When a Mo-for-Si substitution (Mo<sub>Si</sub>) in 3C-SiC is calculated with r2SCAN, the distance from the Mo atom to its nearest neighbour, C (charge +1) is 2.00 Å, the displacement of the Mo atom from the lattice site (charge +1) is 0.00 Å, the distance from the Mo atom to its nearest neighbour, C (charge 0) is 2.04 Å and the displacement of the Mo atom from the lattice site (charge 0) is 0.01 Å.